formula, system, theory, remark, result
baddeleyite-type hafnia, "beryllium dopant on a hafnium site, charge 0, atom: Hf with 7 O at 2.03 to 2.27 Å and 1 Be at 2.78 Å, 2.8 Å from the defect", HSE06 ΔSCF on r2SCAN geometries, "such values missed their lab check, which had only other elements; metastable, as the same atoms form a lower defect; the frozen core may make Hf's shifts 10 to 20% too large", Hf 4f binding energy shift with respect to the pristine bulk -0.04 eV
clean α-quartz SiO2(0001) closed with siloxane bridges, "one impact of a neutral 50 eV Ar atom, incident along the normal, on a line that passes 1.66 Å from O at the top and 1.59 Å from O 0.2 Å below the top, slab at 0 K, at the moment of the greatest force on the projectile", PBEsol on r2SCAN geometries, "not checked against measurements; one trajectory, not a mean", potential energy referenced to the undisturbed surface and a distant projectile 19.32 eV